Calculated properties

According to DFT-PBEsol, HfZrPt2Pd4 [#123] ((110) in-plane biaxial strain of +1.6%) (remark: doubtful: the average over energy may be far from the value at the Fermi level itself, and can even change the other way) has an average DOS within approximately ±0.2 eV of the Fermi level of 0.264 states/eV per atom.
At the DFT-HSE06 level, FeB-type titanium monosilicide [#62] (sheared by +4.5% between the [010] and [001] axes) shows an average DOS within approximately ±0.2 eV of the Fermi level of 0.197 states/eV per atom, an E(ε) − E(0) of 9.597 meV per atom and a σ_shear of 4.654 GPa.